Simulation summary

## SnGe3S2Se2 (R3m), (11-20) slab, 3.9 Å slab
HSEsol results
EA: 3.73 eV

## Cd4HgS4Se (Cm), (0 1 0) slab, 4.2 Å slab
HISS results
EA: 3.57 eV

## SrSiAs2, (110) film, about 10 Å thick (on the ordered crystal's own axes), with Bi for the outermost As
DFT (LDA) results
EA: 3.72 eV

## BiAsS3 (Pnma), (0 1 0) slab, 7.5 Å slab
hybrid DFT (HSE06) results
EA: 3.82 eV

## Lu2ZrO5 (Cmcm), (001) surface, 10.7 Å film
r2SCAN+D3(BJ)-ATM results
EA: 1.11 eV

## In5N2As2Sb (Cm), (010) surface, 6.0 Å film
hybrid DFT (HSE06) results
EA: 4.07 eV

## CaZnP (C2/m), (0 0 1) slab, 12.5 Å slab
PBEsol+D3(BJ) results
EA: 2.20 eV

## Fe2Nb2O7 (C2/m), (110) surface, 10.0 Å film
DFT-PBEsol results
EA: 4.43 eV

## Pb4CdTe5, (100)-oriented slab, approx. thickness: 8 Å, orientation: {322} (parent cubic basis)
DFT (r2SCAN) results
EA: 4.02 eV

## VPt3S4Se4 (Pm), 2D sheet, 2-layer
rVV10 results
remark: doubtful
EA: 5.36 eV

## cesium tetrafluoroantimonate(III) (C2), (1 0 0) slab, 11.3 Å slab
HSE03 results
EA: 1.97 eV

## MgPbSnS3 (P3m1), (11-20) slab, 5.9 Å slab
DFT (LDA) results
EA: 4.27 eV

## InAlTe2 (R3m), (11-20) surface, 6.1 Å film
DFT-PBEsol results
EA: 4.17 eV

## Sn4GeS5Se5, neutral S vacancy (site 2 of 5) in a sheet, 30-atom cell
DFT (LDA) results
remark: doubtful
EA: 5.44 eV

## CsKCd2Sb2 (P-3m1), (11-20) slab, 7.2 Å slab
DFT-PBEsol results
EA: 3.28 eV

## Rb5ClI4 (Immm), (1 0 0) slab, 10.0 Å slab
WC results
EA: 1.23 eV